Calculated properties

- Ge dangling bond with mixed back-bonding (two Si, one Ge) near SiO2-covered relaxed Si0.25Ge0.75(001), within Si0.25Ge0.75, 1.4 Å from interface no. 1: DFT-HSE06 (remark: one site in one model; one charge is only metastable; this method failed its lab check on Si and SiC) thermodynamic charge-state transition energy (+1/0) from the valence band top of Si0.25Ge0.75 -0.04 eV
- amorphous SiO2, one HCl molecule, at one cell's bottleneck, in a ring of 7 Si and 7 O atoms, centred 2.1 Å from the nearest atom of the undisturbed glass, closest contact H to O 2.06 Å: PBE0-D3(BJ) on r2SCAN+rVV10 geometries (remark: not checked against measurements; a learned potential made the glass) overall permeation barrier along the optimal minimum-energy path (MEP) through the glass, referenced to the isolated gas species 1.09 eV, migration barrier from the lowest-energy site to the highest saddle point on the most favorable path through the glass 1.48 eV
- COOH adsorbed on the Mo(110) surface with 2.3 preadsorbed Cp ligands per nm², surface cell area 1.75 nm²: RPBE//rev-vdW-DF2 (remark: the same calculation in rev-vdW-DF2 missed its lab check on clean surfaces) energy of formation from H2O(g), CH4(g) and H2(g) 1.66 eV
- gaseous BCl(NMe2)2⁺, doublet, cation of: chlorobis(dimethylamino)borane: ωB97X-D3(BJ) B-Cl internuclear distance 1.748 Å, shortest centre–ligand B–N bond distance 1.367 Å, longest center-to-ligand B–N distance 1.525 Å, Cl-B-N bond angle (min.) 111 °, largest Cl–B–N bond angle 128 °, angle subtended at B by two N atoms 121 °
- B2 TiRh, relaxed using the r2SCAN functional: PBEsol + Boltzmann transport with a constant mean free path (remark: not checked against measurements; the lattice has imaginary phonons at 295 K in one or more functionals) Δρ_⊥/ρ_0 (orbital, averaged over three axes, Bλ = 100 T·nm) 0.84 %, Δρ_⊥/ρ_0 (orbital, averaged over three axes, Bλ = 1000 T·nm) 23 %, orbital magnetoresistance with field parallel to current (average of three axes, B times mean free path = 100 T nm) 0.36 %, orbital magnetoresistance with field parallel to current (average of three axes, B times mean free path = 1000 T nm) 9.6 %
- bare Ru(0001), (2,4-dimethylpentadienyl)(ethylcyclopentadienyl)ruthenium adsorbed on a full inhibitor layer of trimethoxy(propyl)silane (bound by Si(nPr)(OMe)3 → SiC6H15O3* + ½ H2; 1.9 per nm²), 1.57 nm² cell: r2SCAN+rVV10 (remark: not checked against measurements) molecular adsorption energy (negative if bound) -0.76 eV
- amorphous TiO2 with 4.1 OH per nm², full inhibitor layer of butylphosphonic acid (bound by BuPO3H2 + OH* → PC4H10O3* + H2O), 1.46 nm² cell, 3.4 molecules per nm²: r2SCAN+rVV10 (remark: one patch of a glass that a learned potential made) slab HOMO energy vs. vacuum -6.99 eV, lowest unoccupied state of the slab, referenced to vacuum -3.87 eV
- InGaZnO4 in a low-density amorphous state at 5.53 g/cm³, Ga atom (bonded to 4 O at 1.83 to 1.96 Å), quenched sample no. 8, free of defects: DFT-r2SCAN (remark: such values missed their lab check; a learned potential made the glass) ⁷¹Ga quadrupole coupling constant (C_Q) 22.2 MHz, η_Q 0.77
- intermediate in the aqueous cleavage of the Ga-As bond of Ga(OH)2(H2O)-AsH2 (a cluster model of GaAs) by water, no further explicit waters, etchant at 1 mol/L, hydrolysis; at this point: with the bond whole and no new group other than water on the metal: B3LYP-D4/C-PCM length of the Ga–As bond to the leaving group 2.512 Å
- Ru(CH3C(O)CC(CH3)O) adsorbed on Al-terminated RuAl(100): rev-vdW-DF2 length of the Ru–C bond in the adsorbed state 2.16 Å
- HfAl2O5 in the amorphous state, reaction Al-O + H2O → Al-OH + H-O of one molecule with one Al-O bond, for a representative 1.77 Å bond between the Al under attack (bound to 4 O) and the leaving-group O (bound to 2 Al and 1 Hf, at 113° and 142° to the bond): r2SCAN+rVV10 (remark: this method missed its lab check on reaction energies; a learned potential made the glass; other bonds change too; the search is unsure in glasses with a metal; the attacked bond doesn't fully break) Δ_rG at 25 °C and gas partial pressures of 1 bar each 0.99 eV, Δ_rG at 400 °C and gas partial pressures of 1 bar each 1.64 eV, Δ_rG at 900 °C and gas partial pressures of 1 bar each 2.48 eV
- monoclinic (P21/c) ZrO2 with Y on 6.25% of the cation sites and compensating vacancies on 1.56% of the O sites, clamped to the polar phase's (001) plane at +3% biaxial strain, in its own lowest orientation, one quasi-random Zr30Y2O63 cell: DFT-r2SCAN (remark: not checked against measurements) calculated VBM–CBM gap (counting any defect levels) 4.12 eV